First-principles data

Crystal; Symmetry; Theory; Result
tetragonal BCo2PY; I4mm, no. 107; r2SCAN meta-GGA; "field gradient Vzz (B) 1.43 ×10²¹ V/m²; field gradient's asymmetry (B) 0.00; quadrupole coupling size (B) 1.40 MHz; highest NQR line (B) 0.701 MHz; field gradient Vzz (P) 2.04 ×10²¹ V/m²; field gradient's asymmetry (P) 0.00"
monoclinic C22H14Cl2F4N6O2Zn; C2, no. 5; r2SCAN+rVV10; distance to the next valence band 0.01 eV
orthorhombic Ir2Mg5Sr; Immm, no. 71; r2SCAN meta-GGA; "interband ε2 (3 eV) 10; interband ε2 (5 eV) 2.5"
orthorhombic AuCaGe; Pnma, no. 62; r2SCAN meta-GGA; states at the Fermi level 0.24 per eV per atom
trigonal Al2Ge2In; P-3m1, no. 164; r2SCAN meta-GGA; "field gradient Vzz (In) 0.55 ×10²¹ V/m²; field gradient's asymmetry (In) 0.00; quadrupole coupling size (In) 10.4 MHz; highest NQR line (In) 1.73 MHz; field gradient Vzz (Al) 0.87 ×10²¹ V/m²; field gradient's asymmetry (Al) 0.00"
monoclinic Cu2O6TeZn; C2/c, no. 15; r2SCAN meta-GGA; "elastic constant (C11) 177 GPa; elastic constant (C12) 103 GPa; elastic constant (C13) 90.4 GPa; elastic constant (C22) 160 GPa; elastic constant (C23) 135 GPa; elastic constant (C33) 259 GPa"
monoclinic K2Li2S4U; C2/m, no. 12; r2SCAN meta-GGA; "nearest neighbours (Li–S) 2.42 Å; nearest neighbours (U–S) 2.71 Å; nearest neighbours (K–S) 3.29 Å"
hexagonal Ba2MgSr6; P-6m2, no. 187; r2SCAN meta-GGA; states at the Fermi level 0.60 per eV per atom